First-principles data

crystal & method & charge on Re in the first product from Hirshfeld population analysis [e] & r(Si–Cl) for the bond formed in the second product [Å] & Mayer bond order of the new Si-Cl bond in the second product & q_Hirshfeld(Si) in product 2 [e] \\
\hline
vapor-phase conversion of ReCl5 and SiCl3 into ReCl4 and SiCl4 by an abstraction mechanism & ωB97X-D3(BJ) & 0.44 & 2.02 & 1.25 & 0.34 \\